Calculated properties

compound & symmetry & system & method & electronic DOS in a window of about ±0.4 eV centered on the Fermi energy [states/eV per atom] \\
\hline
tetragonal WPd₂Ag & P4/mmm, #123 & Au_Ag, 25% Au & HISS & 0.412 \\